* reduced-density amorphous InGaZnO4 (ρ = 5.53 g cm⁻³), O atom (bonded to 2 Ga and 1 Zn; 3.50 Å from the defect) at an O vacancy (charge +2; the missing O was bonded to 3 In and 1 Ga; nearest metals Ga at 2.1 Å, In at 2.3 Å, In at 2.6 Å, In at 2.6 Å and Ga at 3.3 Å): r2SCAN (remark: not checked against measurements; a learned potential made the glass; includes a lasting rearrangement of the glass; without the cell's charged background, about 0.2 eV higher per unit of positive charge; with the core hole its sign may differ) initial-state O 1s core-level binding energy shift relative to the O average in the defect-free film 0.35 eV, O 1s BE shift (initial state only, same atom, defective minus pristine) 0.20 eV